According to PBEsol, a (100) slab of AgHgRbTe2 [C2/m, no. 12] (6.9 Å thick film) has an ionization potential (IP) of 3.98 eV.
At the r²SCAN level, a (10-10) slab of MgPb3S4 [R-3m, no. 166] (3.5 Å thick film) shows an ionization potential (IP) of 4.49 eV.
At the r2SCAN+D3(BJ) level, the (001) surface of RhNbO4 [P2/c] (7.7 Å film) shows an ionization potential (IP) of 6.00 eV.
At the PBEsol level, the (010) surface of K2BaCd2Te4 [C2/m] (4.6 Å film) shows an ionization potential (IP) of 4.56 eV.
At the PBEsol level, a (100) slab of AgAsLi2S4 [I-42m, no. 121] (13.9 Å thick film) shows an ionization potential (IP) of 5.68 eV.
According to r²SCAN, the (110) surface of InGa2AlO6 [C2/c] (13.0 Å film) has an ionization potential (IP) of 6.96 eV.
At the PBE0@PBE level, a sheet of BiSb3Te6 [Pm] (1 layer) shows an ionization potential (IP) of 5.61 eV.
At the r²SCAN level, a two-dimensional (2D) nanosheet of PbS2Sn [P21/c, no. 14] (layer count 1) shows an ionization potential (IP) of 4.68 eV.